Calculated properties

Calculations on Ca4AgIn3 (P4/mmm) with DFT (r2SCAN) yield an interband contribution to ε2 at 3 eV of 7.3 and an interband contribution to ε2 at 5 eV of 3.9. Calculations on Sc2Ir3Si (P63/mmc, no. 194) with DFT (r2SCAN) yield an interband contribution to ε2 at 0.5 eV of 77, an interband contribution to ε2 at 0.75 eV of 36, an interband contribution to ε2 at 1 eV of 34, an interband contribution to ε2 at 1.25 eV of 44, an interband contribution to ε2 at 1.5 eV of 25 and an interband contribution to ε2 at 2 eV of 23. With DFT (r2SCAN), we obtain for Hf2RuIn (P4/mmm, no. 123) an interband contribution to ε2 at 0.5 eV of 23, an interband contribution to ε2 at 0.75 eV of 21, an interband contribution to ε2 at 1 eV of 18, an interband contribution to ε2 at 1.25 eV of 20, an interband contribution to ε2 at 1.5 eV of 28 and an interband contribution to ε2 at 2 eV of 26. Calculations on In3Se (Imma) with r2SCAN+rVV10 yield an interband contribution to ε2 at 0.5 eV of 60, an interband contribution to ε2 at 0.75 eV of 44, an interband contribution to ε2 at 1 eV of 34, an interband contribution to ε2 at 1.25 eV of 29, an interband contribution to ε2 at 1.5 eV of 25 and an interband contribution to ε2 at 2 eV of 21. Calculations on La3Pt4Ga7 (C2/m, no. 12) with DFT (r2SCAN) yield an interband contribution to ε2 at 0.5 eV of 76, an interband contribution to ε2 at 0.75 eV of 60, an interband contribution to ε2 at 1 eV of 47, an interband contribution to ε2 at 1.25 eV of 41, an interband contribution to ε2 at 1.5 eV of 31 and an interband contribution to ε2 at 2 eV of 21. With r2SCAN+rVV10, we obtain for CoRuS2 (P-4m2, no. 115) an interband contribution to ε2 at 3 eV of 13 and an interband contribution to ε2 at 5 eV of 2.0. Calculations on SrNi4Sn2 (I4/mcm, no. 140) with DFT (r2SCAN) yield an interband contribution to ε2 at 0.5 eV of 65, an interband contribution to ε2 at 0.75 eV of 41, an interband contribution to ε2 at 1 eV of 29, an interband contribution to ε2 at 1.25 eV of 21, an interband contribution to ε2 at 1.5 eV of 16 and an interband contribution to ε2 at 2 eV of 9.2. With DFT (r2SCAN), we obtain for TiNi6Pd (P4/mmm) an interband contribution to ε2 at 3 eV of 16 and an interband contribution to ε2 at 5 eV of 7.3. Calculations on Sr2RhCuZn6 (Fm-3m) with DFT (r2SCAN) yield an interband contribution to ε2 at 0.5 eV of 30, an interband contribution to ε2 at 0.75 eV of 22, an interband contribution to ε2 at 1 eV of 20, an interband contribution to ε2 at 1.25 eV of 25, an interband contribution to ε2 at 1.5 eV of 16 and an interband contribution to ε2 at 2 eV of 14. Calculations on Ba2Pt6SiSb (C2/m, no. 12) with DFT (r2SCAN) yield an interband contribution to ε2 at 3 eV of 11 and an interband contribution to ε2 at 5 eV of 5.3. Calculations on MgAg6In (P4/mmm, no. 123) with DFT (r2SCAN) yield an interband contribution to ε2 at 3 eV of 7.2 and an interband contribution to ε2 at 5 eV of 3.1. With DFT (r2SCAN), we obtain for Sc3Mg2Pd (Cmmm, no. 65) an interband contribution to ε2 at 0.5 eV of 78, an interband contribution to ε2 at 0.75 eV of 46, an interband contribution to ε2 at 1 eV of 31, an interband contribution to ε2 at 1.25 eV of 22, an interband contribution to ε2 at 1.5 eV of 19 and an interband contribution to ε2 at 2 eV of 14. With DFT (r2SCAN), we obtain for Hf2GaN (P63/mmc) an interband contribution to ε2 at 0.5 eV of 31, an interband contribution to ε2 at 0.75 eV of 23, an interband contribution to ε2 at 1 eV of 24, an interband contribution to ε2 at 1.25 eV of 26, an interband contribution to ε2 at 1.5 eV of 23 and an interband contribution to ε2 at 2 eV of 19. With DFT (r2SCAN), we obtain for Y4Cu3In (R-3m, no. 166) an interband contribution to ε2 at 0.5 eV of 72, an interband contribution to ε2 at 0.75 eV of 36, an interband contribution to ε2 at 1 eV of 20, an interband contribution to ε2 at 1.25 eV of 15, an interband contribution to ε2 at 1.5 eV of 12 and an interband contribution to ε2 at 2 eV of 11. Calculations on IrAg2Zn5 (I4/mmm, no. 139) with DFT (r2SCAN) yield an interband contribution to ε2 at 3 eV of 12 and an interband contribution to ε2 at 5 eV of 6.8. With DFT (r2SCAN), we obtain for Sc3RuPt2 (P-3m1) an interband contribution to ε2 at 0.5 eV of 90, an interband contribution to ε2 at 0.75 eV of 24, an interband contribution to ε2 at 1 eV of 17, an interband contribution to ε2 at 1.25 eV of 14, an interband contribution to ε2 at 1.5 eV of 12 and an interband contribution to ε2 at 2 eV of 8.1. With DFT (r2SCAN), we obtain for Zr3Pd2CuZn3 (P-62m, no. 189) an interband contribution to ε2 at 3 eV of 11 and an interband contribution to ε2 at 5 eV of 9.4. Calculations on WRhB (Cmcm, no. 63) with DFT (r2SCAN) yield an interband contribution to ε2 at 0.5 eV of 61, an interband contribution to ε2 at 0.75 eV of 67, an interband contribution to ε2 at 1 eV of 63, an interband contribution to ε2 at 1.25 eV of 47, an interband contribution to ε2 at 1.5 eV of 42 and an interband contribution to ε2 at 2 eV of 28. With DFT (r2SCAN), we obtain for Mg5HfPt6 (Cmmm, no. 65) an interband contribution to ε2 at 0.5 eV of 50, an interband contribution to ε2 at 0.75 eV of 45, an interband contribution to ε2 at 1 eV of 47, an interband contribution to ε2 at 1.25 eV of 33, an interband contribution to ε2 at 1.5 eV of 28 and an interband contribution to ε2 at 2 eV of 17. With DFT (r2SCAN), we obtain for Mg2Ir3Sn (P-3m1, no. 164) an interband contribution to ε2 at 0.5 eV of 40, an interband contribution to ε2 at 0.75 eV of 16, an interband contribution to ε2 at 1 eV of 11, an interband contribution to ε2 at 1.25 eV of 14, an interband contribution to ε2 at 1.5 eV of 17 and an interband contribution to ε2 at 2 eV of 17. Calculations on Ta2VMo6 (C2/m, no. 12) with DFT (r2SCAN) yield an interband contribution to ε2 at 0.5 eV of 84, an interband contribution to ε2 at 0.75 eV of 59, an interband contribution to ε2 at 1 eV of 44, an interband contribution to ε2 at 1.25 eV of 38, an interband contribution to ε2 at 1.5 eV of 33 and an interband contribution to ε2 at 2 eV of 28. With DFT (r2SCAN), we obtain for Ag2ZnIn (P4/mmm) an interband contribution to ε2 at 0.5 eV of 26, an interband contribution to ε2 at 0.75 eV of 30, an interband contribution to ε2 at 1 eV of 43, an interband contribution to ε2 at 1.25 eV of 60, an interband contribution to ε2 at 1.5 eV of 47 and an interband contribution to ε2 at 2 eV of 24. With r2SCAN+U, we obtain for SrCu3Pd4O12 (Im-3) an interband contribution to ε2 at 3 eV of 11 and an interband contribution to ε2 at 5 eV of 5.6. Calculations on Mg4PdAg (P4/mmm, no. 123) with DFT (r2SCAN) yield an interband contribution to ε2 at 3 eV of 7.3 and an interband contribution to ε2 at 5 eV of 2.4. With DFT (r2SCAN), we obtain for Ca3Al2Ge2 (Immm, no. 71) an interband contribution to ε2 at 0.5 eV of 1.5, an interband contribution to ε2 at 0.75 eV of 6.3, an interband contribution to ε2 at 1 eV of 10, an interband contribution to ε2 at 1.25 eV of 11, an interband contribution to ε2 at 1.5 eV of 8.4 and an interband contribution to ε2 at 2 eV of 16. Calculations on YIrGa6 (P4/mmm, no. 123) with DFT (r2SCAN) yield an interband contribution to ε2 at 3 eV of 16 and an interband contribution to ε2 at 5 eV of 8.6. With DFT (r2SCAN), we obtain for Ti5Ge3C (P63/mcm) an interband contribution to ε2 at 3 eV of 16 and an interband contribution to ε2 at 5 eV of 13. Calculations on BaMgZn2Ge2 (P-3m1, no. 164) with DFT (r2SCAN) yield an interband contribution to ε2 at 0.5 eV of 20, an interband contribution to ε2 at 0.75 eV of 15, an interband contribution to ε2 at 1 eV of 17, an interband contribution to ε2 at 1.25 eV of 20, an interband contribution to ε2 at 1.5 eV of 17 and an interband contribution to ε2 at 2 eV of 21. Calculations on Ba2Mg7 (R-3m, no. 166) with DFT (r2SCAN) yield an interband contribution to ε2 at 0.5 eV of 92, an interband contribution to ε2 at 0.75 eV of 51, an interband contribution to ε2 at 1 eV of 33, an interband contribution to ε2 at 1.25 eV of 23, an interband contribution to ε2 at 1.5 eV of 20 and an interband contribution to ε2 at 2 eV of 15. With DFT (r2SCAN), we obtain for Pd8As2P (C2/m) an interband contribution to ε2 at 3 eV of 12 and an interband contribution to ε2 at 5 eV of 7.7. Calculations on LaZn2As2 (P-3m1) with DFT (r2SCAN) yield an interband contribution to ε2 at 3 eV of 14 and an interband contribution to ε2 at 5 eV of 11. Calculations on La4RhIn3 (P4/mmm, no. 123) with DFT (r2SCAN) yield an interband contribution to ε2 at 0.5 eV of 64, an interband contribution to ε2 at 0.75 eV of 50, an interband contribution to ε2 at 1 eV of 34, an interband contribution to ε2 at 1.25 eV of 25, an interband contribution to ε2 at 1.5 eV of 23 and an interband contribution to ε2 at 2 eV of 22.